DFT results

1. cubic KClO₄: r2SCAN meta-GGA largest electrons' part of the Pockels coefficient 0.57 pm/V, refractive index 1.43; vs experiment: KClO4 (phase not stated): refractive index = 1.4737 (at 589 nm, orthorhombic)
2. Au2B2Se3S (C2): r2SCAN meta-GGA largest electrons' part of the Pockels coefficient 2.67 pm/V